Simulation summary

DFT (r2SCAN) gives Mg diffusion along the coincidence interface of Cu(111) with O-terminated α-quartz SiO2(0001) (4:1 heterointerface supercell, azimuthal angle 0°, misfit strain of 2.8% and 2.8% accommodated in SiO2) (remark: this method missed its lab check; an idealized interface; the defect probably lies lower away from the interface) a segregation energy relative to the most stable site in bulk Cu (negative = favourable) of -3.14 eV.
DFT (r2SCAN) predicts that diffusion of B along the fcc Cu Σ5 (210)[001] symmetric tilt GB (remark: this method missed its lab check) has a segregation energy relative to the most stable site in bulk Cu (negative = favourable) of -1.61 eV.
DFT-PBEsol predicts that Ge diffusion along the coincidence interface of Cu(111) with Ti-terminated TiN(111) (matched at 4:3 surface cells, rotated by 30°, TiN strained by -2.4% and -2.4%) (remark: the same calculation in r2SCAN missed its lab check; an idealized interface) has a segregation energy relative to the most stable site in bulk Cu (negative = favourable) of -0.54 eV.